{"formula": "TaCsTe3(10-10)", "sg": "P63/mmc, hexagonal", "xc": "r2SCAN+rVV10", "work function [eV]": 3.86}